* TaMn (No. 221): PET-OMAD-S (machine-learned potential) average volume per atom 13.8 Å³ per atom